First-principles data

Pb2CGe (space group No. 160) by PBE+D3 → density of states at the Fermi level 0.234 states/eV per atom
rock-salt scandium antimonide (space group No. 225) by r²SCAN → density of states at the Fermi level 0.144 states/eV per atom, arithmetic mean of the Voigt and Reuss shear moduli 41.58 GPa, modulus of elasticity (Hill average) 104.2 GPa, elastic constant C11 160.0 GPa, elastic constant C12 25.77 GPa, elastic constant C44 29.87 GPa
CsYGa4H4 (space group No. 10) by r²SCAN → density of states at the Fermi level 0.071 states/eV per atom
RuSi2 (space group No. 225), same cell size and shape as CoSi2 by PBE → density of states at the Fermi level 0.684 states/eV per atom, avg. Fermi velocity vF 5.960 10⁵ m/s, elastic constant C11 303.0 GPa, elastic constant C12 335.7 GPa, elastic constant C44 -47.01 GPa